Simulation summary

The nearest metal to an H on metal at an O vacancy holding one H (charge +1) in amorphous 4:1:1 indium-gallium-zinc oxide was studied in HSE06 ΔSCF on r²SCAN geometries (remark: not checked against measurements; a learned potential made the glass; without the cell's charged background, about 0.2 eV higher per unit of positive charge; some sites include a lasting rearrangement of the glass), where its In 3d BE shift vs. the defect-free film's In mean (average of 8 In sites) equals 0.17 eV, its minimum In 3d core-level shift (CLS) across 8 In sites, referenced to the mean In binding energy in the defect-free film equals -0.09 eV, its highest indium 3d binding-energy shift among the 8 sites occupied by indium, with that element's mean in the defect-free film taken as zero equals 0.52 eV, its In 3d core-level binding energy shift relative to the In average in the defect-free film, averaged over the 5 sites bonded to 4 O and 1 H equals 0.16 eV and its In 3d core-level binding energy shift relative to the In average in the defect-free film, averaged over the 3 sites bonded to 5 O and 1 H equals 0.19 eV.

A Ga atom (neighbours O at 1.83, 1.93, 1.93, 2.00 and 2.09 Å; nearest metal In at 3.06 Å; 4.19 Å from the defect) at interstitial H (charge 0; as H on metal; nearest metals Zn at 1.7 Å, Ga at 1.9 Å, In at 2.9 Å, Ga at 3.1 Å and In at 3.1 Å) in amorphous In-Ga-Zn oxide (In:Ga:Zn = 2:2:1) was studied in HSE06 on r²SCAN geometries (remark: a learned potential made the glass; the structure isn't a minimum in HSE06; this method's Ga and In couplings were 30 to 70% too small in two measured radicals; the isotropic part lacks core polarization; this form is never the stable one in HSE06), where its A$_{iso}$(⁶⁹Ga) equals -30.3 MHz, its principal value of A(⁶⁹Ga) with the smallest magnitude equals -28.6 MHz, its ⁶⁹Ga HFC tensor principal value of intermediate magnitude equals -31.0 MHz and its gallium-69 principal hyperfine parameter A of largest magnitude equals -31.5 MHz.

Ru on Zn's site in wurtzite ZnO (P63mc) (charge +3, spin 1/2, about Cs symmetry, nucleus: Zn with 4 O at 1.96 to 2.08 Å, 3.42 Å from the atom with the most spin) was studied in r²SCAN on HSE06 geometries, where its zinc-67 nuclear quadrupole coupling constant (NQCC) equals 14.6 MHz and its atomic spin population (Voronoi partitioning) equals 0.008 electrons.

Within harmonic transition-state theory on RPBE//rev-vdW-DF2, the surface reaction cyclo[CH(O)CHCH$_2$CH$_2$CHCH](ads) → cyclo[CH(O)CHCH$_2$CHCHCH](ads) + H(ads) on Rh(211) is found to have a log10 of the forward rate constant in s⁻¹ at 200 °C of 6.6, a log10 of the forward rate constant in s⁻¹ at 300 °C of 7.7, a log10 of the forward rate constant in s⁻¹ at 400 °C of 8.4 and a log₁₀(k_−1/s⁻¹), reverse step, per site with θ = 1 for each reacting adsorbate, T = 300 °C of 3.0.

the reaction CN* → C* + N* on Si-terminated C49-TiSi2(021) (axes a < c < b) was studied in harmonic transition-state theory on RPBE//rev-vdW-DF2, where its log10 of the forward rate constant in s⁻¹ at 200 °C equals 6.1, its log10 of the forward rate constant in s⁻¹ at 300 °C equals 7.3, its log10 of the forward rate constant in s⁻¹ at 400 °C equals 8.2 and its log₁₀(k_−1/s⁻¹), reverse step, per site with θ = 1 for each reacting adsorbate, T = 300 °C equals -3.2.

Within rev-vdW-DF2, the reaction Ru(CH3C(CH)CHC(CH2)CH3)(dmpd)* → Ru(dmpd)* + CH3C(CH)CHC(CH2)CH3* on Ru(10-15) (dmpd: 2,4-dimethylpentadienyl) (remark: this method missed its lab check; the barrier may be far too high, as the path may not begin at the reactant's lowest pose) is found to have an activation energy from the adsorbed reactant of 1.10 eV.

An In atom (bonded to 4 O; 2.44 Å from the defect) at interstitial H (charge +1; as a hydroxyl; nearest metals Ga at 2.4 Å, In at 2.4 Å, In at 2.7 Å, Zn at 2.8 Å and Zn at 3.0 Å) in amorphous 2:1:2 indium-gallium-zinc oxide was studied in LAK on r²SCAN geometries (remark: such values missed their lab check, which had only other elements; a learned potential made the glass), where its nuclear quadrupole interaction constant C_Q(¹¹⁵In) equals 306 MHz.

the splitting of AlH(CH$_3$)$_2$* into AlH(CH$_3$)* and CH$_3$* on the aluminum-terminated (001) face of theta-CuAl$_2$ after preadsorption of 21.9 copper atoms per square nanometer (supercell area of 1.46 nm²) was studied in harmonic transition-state theory on r²SCAN+rVV10//rev-vdW-DF2 (remark: the same calculation in rev-vdW-DF2 missed its lab check on clean surfaces' barriers; the surface itself rearranges; the layer rearranges into a lower form than its reference; it may split as it lands; the layer has a lower arrangement that the search missed; counts from the reactant's rearranged layer; the top may be too high, as its layer is in a higher form than the reactant's; the layer is metastable), where its log10 of the forward rate constant in s⁻¹ at 200 °C equals 10.4, its log10 of the forward rate constant in s⁻¹ at 300 °C equals 11.0 and its log10 of the forward rate constant in s⁻¹ at 400 °C equals 11.4.

Within r²SCAN+rVV10, monoclinic (P21/c) Hf0.5Zr0.5O2 with La on 6.25% of the cation sites and compensating vacancies on 1.56% of the O sites (clamped to the polar phase's (111) plane at 0% biaxial strain, in its own lowest orientation, one quasi-random Hf15Zr15La2O63 cell) (remark: not checked against measurements; the monoclinic phase is strongly distorted) is found to have a shortest lattice parameter of the pseudocubic cell of 4.951 Å, a middle pseudocubic lattice parameter of 5.094 Å and a pseudocubic long-axis length of 5.297 Å.

Within HSE06 on r²SCAN geometries, an O atom (neighbours Zn at 1.90 Å (which has 4 O), Zn at 1.94 Å (4 O), Zn at 2.06 Å (4 O), In at 2.28 Å (4 O); 3.19 Å from the defect) at an O vacancy holding one H (charge 0; as H on metal; the missing O was bonded to 1 In and 2 Zn; nearest metals In at 1.6 Å, Zn at 2.2 Å, Zn at 2.4 Å, Zn at 3.1 Å and Ga at 3.4 Å) in amorphous In-Ga-Zn oxide (In:Ga:Zn = 1:1:2) (remark: not checked against measurements; a learned potential made the glass; it may ionize in a larger cell; this form is never the stable one in HSE06) is found to have an oxygen-17 isotropic hyperfine coupling (HFC) of -65.0 MHz, a principal value of A(¹⁷O) with the smallest magnitude of -48.7 MHz, an intermediate-magnitude ¹⁷O A-tensor principal component of -48.9 MHz and a largest-magnitude principal value of the ¹⁷O hyperfine tensor of -97.3 MHz.

Within PBEsol on rescaled r²SCAN geometries, O bound to the C vacancy in Ti$_2$AlC (No. 194) (O in 6-fold Ti coordination) (remark: not checked against measurements) is found to have a binding energy of interstitial oxygen to the vacancy excluding ZPE (positive for attraction) of 3.04 eV and an E$_b$(O–vacancy) for interstitial O (positive = bound, incl. r²SCAN ZPE) of 3.03 eV.

Ni$_3$Sn (No. 194) was studied in RPBE (remark: not checked against measurements), where its S$_F$, summed over both spins equals 23.0 Å⁻², its Fermi velocity averaged over the Fermi surface equals 3.86 ×10⁵ m/s and its g(E$_F$), electronic density of states per atom at the Fermi level equals 0.582 states/(eV atom).

Within HSE06 on r²SCAN geometries, an O atom (bonded to 1 In and 2 Ga at 1.86 to 2.19 Å) in amorphous 1:2:1 indium-gallium-zinc oxide (melt-quench model no. 1, without defects) (remark: such values missed their lab check; a learned potential made the glass) is found to have a ¹⁷O quadrupole coupling C_Q (eQV_zz/h) of 4.99 MHz.

The band of the bend of SiH bonded to three Si (4 modes per cell) at the reacting site before the step Cl* + H* → HCl(g) (at two bonded surface atoms (Ge-Cl and Ge-H)) on otherwise H-saturated Si(110) surface (1.3 nm² surface cell) was studied in r²SCAN+rVV10, where its intensity-weighted average harmonic wavenumber equals 623 cm^-1 and its ω$_{harm}$ (D in place of H) equals 465 cm^-1.

the gas-phase dissociative ionization e⁻ + ZnMe(dmp) → Zn(dmp)⁺ + CH3 + 2 e⁻ (dmp: 3-dimethylaminopropyl) was studied in B2GP-PLYP-D3(BJ)//ωB97X-D3(BJ) (remark: not checked against measurements), where its 0 K thermochemical threshold energy equals 8.70 eV.

N on O's site next to Sc on Hf's site in monoclinic HfO2 (P21/c) (charge +1, at a 3-fold site of O, C1 symmetry, local vibrational mode: the only one, mainly a stretch of O-N) was studied in r2SCAN (remark: its lab check passed, but had no case like this), where its ν$_{harm}$ equals 964 cm^-1, its harmonic vibrational frequency with the defect's ¹⁴N replaced by ¹⁵N equals 946 cm^-1 and its harmonic vibrational frequency with ¹⁸O substituted for ¹⁶O at an O site 1.40 Å from the defect N atom equals 941 cm^-1.